Calculated properties

Task: estimate the B2GP-PLYP-D3(BJ)//ωB97X-D3(BJ) result for the gas-phase ion-pair formation e⁻ + SiMe(NMe2)3 → Si(NMe2)3⁺ + CH3⁻ + e⁻ (remark: not checked against measurements).
Answer: minimum energy thermochemically required for the reaction at 0 K 8.71 eV

Task: estimate the r²SCAN-D4//ωB97X-D3(BJ) result for the gas-phase dissociative ionization e⁻ + InCl2(OtBu) → InCl(OtBu) + Cl⁺ + 2 e⁻ (remark: not checked against measurements).
Answer: minimum energy thermochemically required for the reaction at 0 K 16.66 eV